Computed values

Crystal & Space group & System & Method & Remark & Result \\
\hline
layered hexagonal MgMoN$_2$ & - & Be substitutional on Mg (BeMg), on 1 of 8 sublattice sites & r2SCAN & - & lattice constant a 2.901 Å; lattice constant c 10.47 Å; mean distance from the doped site to its 6 nearest neighbours 2.145 Å; change in volume per atom -1.058 % \\
Sr$_3$Ir$_4$Ga$_4$ & I$\bar{4}$2m, #121 & - & r2SCAN & - & lattice constant a 7.750 Å; lattice constant c 7.752 Å \\
Ta$_2$Al$_3$ & - & thin (100)-oriented layer, thickness ≈ 9 Å & PBEsol & - & lattice constant a 5.293 Å; lattice constant b 7.091 Å; mean distance to the nearest neighbour 2.652 Å; height between the outermost atoms 8.407 Å \\
Pb2SnSe2Te & P3m1 & Sb substituting for Sn, 1 in 4 & r2SCAN & - & lattice constant a 4.429 Å; lattice constant c 10.80 Å; mean distance from the doped site to its 6 nearest neighbours 3.081 Å; change in volume per atom 0.263 % \\
Pb$_2$ZrTiO$_6$ & Pmm2, #25 & - & r2SCAN & - & lattice constant a 4.031 Å; lattice constant b 7.977 Å; lattice constant c 4.296 Å \\
NaCl-type SrO & - & Rb substitutional on Sr (RbSr), on 1 of 16 sublattice sites & r2SCAN & - & lattice constant a 5.193 Å; mean distance from the doped site to its 6 nearest neighbours 2.750 Å; change in volume per atom 1.363 % \\
YPt$_2$B & P3$_2$12, #153 & - & r2SCAN & - & lattice constant a 5.328 Å; lattice constant c 7.946 Å \\
FeRh2Ge & I4/mmm & - & PBEsol & - & lattice constant a 3.951 Å; lattice constant c 6.749 Å; density 10.54 g/cm³; mean distance to the nearest neighbour 2.598 Å; shortest distance between two atoms 2.598 Å \\
NbWIr$_3$Co$_3$ & Amm2, #38 & Mn substitutional on Co (MnCo) (site 2 of 2), on 1 of 12 sublattice sites & r2SCAN & - & lattice constant a 4.326 Å; lattice constant b 5.430 Å; lattice constant c 9.210 Å; mean distance from the doped site to its 12 nearest neighbours 2.679 Å; change in volume per atom 0.626 % \\
Zr3O & P6322 & Sc substituting for Zr, 1 in 18 & r2SCAN & - & lattice constant a 5.654 Å; lattice constant c 5.197 Å; mean distance from the doped site to its 2 nearest neighbours 2.244 Å; change in volume per atom -0.097 % \\
B2 CoGa & Pm-3m & Ca substituting for Ga, 25% Ca & r2SCAN & - & lattice constant a 2.942 Å; mean distance from the doped site to its 8 nearest neighbours 2.548 Å; change in volume per atom 10.72 % \\
Ni$_5$Cu$_3$In$_4$ & P3m1, #156 & Au substitutional on Cu (AuCu) (next to 5 In and 9 Ni), on 1 of 9 sublattice sites & r2SCAN & - & lattice constant a 4.273 Å; lattice constant c 10.67 Å; mean distance from the doped site to its 14 nearest neighbours 2.853 Å; change in volume per atom 1.404 % \\
LiNbO3-type MgTiO$_3$ & R3c, #161 & Mn substitutional on Ti (MnTi), x_Mn = 25% & HSE06 & - & lattice constant a 5.033 Å; lattice constant c 13.56 Å; mean distance from the doped site to its 3 nearest neighbours 1.830 Å; change in volume per atom -2.034 % \\
RuPt & C2/m, #12 & Zn substitutional on Pt (ZnPt), on 1 of 18 sublattice sites & r2SCAN & - & lattice constant a 4.707 Å; lattice constant b 2.719 Å; lattice constant c 9.132 Å; mean distance from the doped site to its 12 nearest neighbours 2.753 Å; change in volume per atom -0.355 % \\
Li$_2$SrSiO$_4$ & I$\bar{4}$2m, #121 & - & r2SCAN & - & lattice constant a 5.169 Å; lattice constant c 6.675 Å \\
Ca3MgO4 & Cmmm & In substituting for Mg, 1 in 4 & r2SCAN & - & lattice constant a 6.649 Å; lattice constant b 9.422 Å; lattice constant c 3.338 Å; mean distance from the doped site to its 6 nearest neighbours 2.436 Å; change in volume per atom 2.832 % \\
Ag$_2$PbSnCl$_6$ & R3, #146 & I substitutional on Cl (ICl) (site 1 of 2), on 1 of 24 sublattice sites & PBEsol & - & lattice constant a 7.127 Å; lattice constant c 18.46 Å; mean distance from the doped site to its 4 nearest neighbours 3.006 Å; change in volume per atom 1.544 % \\
Sr$_3$V$_2$O$_5$H$_2$ & Immm, #71 & N substitutional on O ($\mathrm{N_{O}}$) (site 1 of 3), x_N = 20% & r2SCAN & not the ground state & lattice constant a 3.662 Å; lattice constant b 3.935 Å; lattice constant c 20.41 Å; mean distance from the doped site to its 2 nearest neighbours 1.865 Å; change in volume per atom -0.446 % \\
BaAg$_2$HfSe$_4$ & I222, #23 & - & r2SCAN & - & lattice constant a 6.881 Å; lattice constant b 7.682 Å; lattice constant c 8.601 Å; density 6.191 g/cm³; mean distance to the nearest neighbour 2.644 Å; shortest distance between two atoms 2.518 Å \\
Zr$_5$TaSi$_4$ & P4/m, #83 & - & r2SCAN & - & lattice constant a 6.976 Å; lattice constant c 3.733 Å \\
Hf2Mo3Si4 & P21/c & - & r2SCAN & - & lattice constant a 6.682 Å; lattice constant b 6.708 Å; lattice constant c 6.542 Å; density 9.082 g/cm³; mean distance to the nearest neighbour 2.523 Å; β of the conventional cell 109.2 ° \\
SrB$_2$S$_4$ & P2/m, #10 & Se substitutional on S (SeS) (site 1 of 2), on 1 of 16 sublattice sites & HSE06 & - & lattice constant a 5.206 Å; lattice constant b 10.30 Å; lattice constant c 10.35 Å; mean distance from the doped site to its 2 nearest neighbours 2.069 Å; change in volume per atom 1.055 % \\
Hf$_3$TiSe$_4$Te$_4$ & P3m1, #156 & Sc substitutional on Hf (ScHf) (next to 3 Se and 3 Te), on 1 of 9 sublattice sites & r2SCAN+D3(BJ) & - & lattice constant a 3.801 Å; lattice constant c 25.91 Å; mean distance from the doped site to its 6 nearest neighbours 2.787 Å; change in volume per atom -0.126 % \\
Ca$_4$MgAu & F$\bar{4}$3m, #216 & Cu substitutional on Mg (CuMg), on 1 of 4 sublattice sites & r2SCAN & - & lattice constant a 14.51 Å; mean distance from the doped site to its 12 nearest neighbours 3.453 Å; change in volume per atom -2.565 % \\